r2SCAN+rVV10 run on MgCp2 adsorbed on GaN(0001), with OH on three in four of the top Ga atoms and H2O on the rest, molecular adsorbate, areal density 0.95 nm⁻² (remark: not checked against measurements; partly dissociated, with a bond stretched by over 18%; the gap nearly closes, so it's sensitive to the cell and method; the slab has an unscreened polarization field; the surface is metastable, as it has a lower form; a bond of the surface opens) finished: E_slab+ads − E_slab − E_ads,free = -0.95 eV
r2SCAN+rVV10//rev-vdW-DF2 run on SiH3N(CH3)2 adsorbed on Co/Si-terminated CoSi(100) precovered with 1.9 (EtCp) per nm², periodic surface cell of 1.56 square nanometres (remark: the same calculation in rev-vdW-DF2 missed its lab check on clean surfaces; an adsorbed state may be short-lived; it may split as it lands; the slab's lower magnetic state isn't used) finished: chemisorption or physisorption energy (negative if bound) = -1.68 eV
r2SCAN+rVV10 run on SiHCl3* on bixbyite Y2O3(111) fluorinated with 3.1 bridging F per nm², molecular adsorbate, areal density 0.52 nm⁻² (remark: not checked against measurements; at best metastable, as a reacted form is lower in r2SCAN+rVV10) finished: E_slab+ads − E_slab − E_ads,free = -2.00 eV
optB88-vdW//rev-vdW-DF2 run on AlI3 adsorbed on Al-terminated Al3Ta(110) precovered with 15.1 F per nm², periodic surface cell of 1.4 square nanometres (remark: the same calculation in rev-vdW-DF2 missed its lab check on clean surfaces; the surface itself rearranges; the layer rearranges into a lower form than its reference; it may split as it lands; the layer has a lower arrangement that the search missed; the search may have missed a lower arrangement of the layer; may include a further rebuilding of the surface) finished: chemisorption or physisorption energy (negative if bound) = -0.80 eV